r2SCAN run on La2Pd3Sn2 (C2/m, #12) finished: real relative permittivity (n² − k²) at 633 nm = -1.7, absorptive part ε_2 of the complex permittivity for 633 nm light = 18
r2SCAN run on Mg2PtAl6 (P-3m1) finished: real relative permittivity (n² − k²) at 633 nm = -13, absorptive part ε_2 of the complex permittivity for 633 nm light = 32
r2SCAN run on GaPt6Zn8 (R-3, #148) finished: real relative permittivity (n² − k²) at 633 nm = -8.3, absorptive part ε_2 of the complex permittivity for 633 nm light = 9.3
r2SCAN+rVV10 run on BiInSe2 (C2/m, #12) finished: real relative permittivity (n² − k²) at 633 nm = 14, absorptive part ε_2 of the complex permittivity for 633 nm light = 6.7
r2SCAN run on AgGa4Pd3Y2 (P-4m2, #115) finished: real relative permittivity (n² − k²) at 633 nm = -9.0, absorptive part ε_2 of the complex permittivity for 633 nm light = 9.7
r2SCAN run on HfRh6Zn5 (Cmmm, #65) finished: real relative permittivity (n² − k²) at 633 nm = 0.65, absorptive part ε_2 of the complex permittivity for 633 nm light = 17
r2SCAN run on Nb5Sn2Ta (P-4m2, #115) finished: real relative permittivity (n² − k²) at 633 nm = 1.6, absorptive part ε_2 of the complex permittivity for 633 nm light = 26
r2SCAN run on FeIn2La6 (I4/mmm, #139) finished: real relative permittivity (n² − k²) at 633 nm = 0.62, absorptive part ε_2 of the complex permittivity for 633 nm light = 20
r2SCAN run on GaGeLa2 (Amm2, #38) finished: real relative permittivity (n² − k²) at 633 nm = 7.8, absorptive part ε_2 of the complex permittivity for 633 nm light = 18
r2SCAN run on Ga2ScSn (P4/mmm, #123) finished: real relative permittivity (n² − k²) at 633 nm = -16, absorptive part ε_2 of the complex permittivity for 633 nm light = 31
r2SCAN run on AlRh4Si3 (R3, #146) finished: real relative permittivity (n² − k²) at 633 nm = 9.3, absorptive part ε_2 of the complex permittivity for 633 nm light = 12
r2SCAN run on Au2IrSc (P4/mmm, #123) finished: real relative permittivity (n² − k²) at 633 nm = 0.61, absorptive part ε_2 of the complex permittivity for 633 nm light = 49
r2SCAN run on C2Hf4Zn (Cmcm, #63) finished: real relative permittivity (n² − k²) at 633 nm = 1.9, absorptive part ε_2 of the complex permittivity for 633 nm light = 12
r2SCAN run on As2S3SbSc6 (C2/m, #12) finished: real relative permittivity (n² − k²) at 633 nm = 4.8, absorptive part ε_2 of the complex permittivity for 633 nm light = 7.4
r2SCAN run on Ca3Cu4Si4 (Immm, #71) finished: real relative permittivity (n² − k²) at 633 nm = 4.5, absorptive part ε_2 of the complex permittivity for 633 nm light = 9.3
r2SCAN run on BiCuPd2 (Fm-3m, #225) finished: real relative permittivity (n² − k²) at 633 nm = 2.7, absorptive part ε_2 of the complex permittivity for 633 nm light = 10